{"formula": "tetragonal Ca2Mg2In2N", "sg": "I4_1/amd", "case": "(100) slab, terminated by Ca2Mg2In2N over Ca2Mg2In2N", "xc": "r²SCAN", "work function [eV]": 3.42}
{"formula": "hexagonal Sm2Mn12P7", "sg": "P-6", "case": "(21-30) slab, terminated by Mn over P (out of MnP), Mn (out of MnP) and Mn", "xc": "r²SCAN", "work function [eV]": 3.31}